Crystal, Symmetry, System, Functional, Remark, Result
NbSi3C4, #156, "substitutional phosphorus impurity at the silicon site (PSi) (site 2 of 3), substitution level 1/12", PBEsol, -, substitution energy 0.85 eV
Cd3Hg3S3Te2Se, P31m, -, PBEsol, -, highest zone-centre vibration of the computed cell 263.6 cm⁻¹; energy of mixing from CdHgSTe and CdHgSSe in the P3m1 structure -0.873 meV/atom
PbO, Pmn21, "sheet, 4 layers", PBE+D3(BJ), -, mean distance to the nearest neighbour 2.246 Å; height between the outermost atoms 20.72 Å; mean spacing of the layers 5.984 Å
ZrSnS4, C2/m, -, LAK, doubtful: it includes the strain energy of another functional's geometry, formation energy -1.10 eV/atom